A15 Mo$_3$Os, neutral Os-on-Mo antisite (Os$_\text{Mo}$), 32-atom host supercell by GGA-PBEsol → DOS within ~0.4 eV of E$_F$ 0.952 states/eV per atom